| compound | space group | theory | result |
|---|---|---|---|
| Pr6Fe13Hg | I4/mcm | r2SCAN | average Bader charge of Pr 1.04 e; average Bader charge of Fe -0.32 e; average Bader charge of Hg -1.99 e |
| La6RuSn2 | P-62m | r2SCAN | average Bader charge of La 0.99 e; average Bader charge of Ru -2.15 e; average Bader charge of Sn -1.90 e |